Simulation summary

compound; case; functional; remark; standard deviation of the formation energy over sites, charge state +1 [eV]
substitutional F at the O site in a-InGaZnO with In:Ga:Zn = 2:3:1; E_F at the conduction band edge, referenced to half the total energies of F₂ and O₂; DD-PBE0; "a learned potential made the glass; not checked against measurements"; 0.42